| Formula | Space group | Case | Theory | Remark | Result |
|---|---|---|---|---|---|
| clean Mo(110) | - | surface Mo atom (bonded to 10 Mo, and to C and Ru of the adsorbate; level with the adsorbate-free surface's top heavy atom) beside intact adsorbed (2,4-dimethylpentadienyl)(ethylcyclopentadienyl)ruthenium, at a coverage of 0.89/nm² | r²SCAN on r²SCAN+rVV10 geometries | partly dissociated, with a bond stretched by over 18% | initial-state Bader charge of Mo (no core hole) 0.37 e; Bader charge on Mo in the core-hole state, including the charge of the hole -0.10 e |
| an extra Mo atom in amorphous silicon oxycarbide with 9% C and no H | - | charge 0, mean over cells | r²SCAN | the glass is a bond-switching model; charge or spin leaves the guest in some cells | Bader net charge q_B of Mo at the top of the migration barrier 0.56 e; host strain energy at the saddle point of the hop 1.15 eV |
| molybdenite (MoS2) | P63/mmc, hexagonal | selenium-vacancy pair (Se_S–V_S), 2H, expt. lattice, 0 charge state | r²SCAN | - | Bader charge of one Mo atom 3.6 Å from the defect center 1.08 e; Bader charge of one Mo atom 3.7 Å from the defect center 1.19 e; average net Bader charge of 2 sulfur atoms at a distance of 4.1 Å from the defect centre -0.64 e; average net Bader charge of 3 sulfur atoms at a distance of 4.2 Å from the defect centre -0.62 e; Bader charge of one S atom 4.6 Å from the defect center -0.64 e; Bader charge of one S atom 4.8 Å from the defect center -0.63 e |
| Ti3SiC2 | P63/mmc | Mo on Ti's site, the lowest of the inequivalent sites | r²SCAN | - | QTAIM atomic charge q(Mo) 0.95 e; Mo magnetic moment 0 μB; Ω_rel -1.9 Å³; minimum Mo-C distance 2.10 Å; minimum Mo-Si distance 2.66 Å |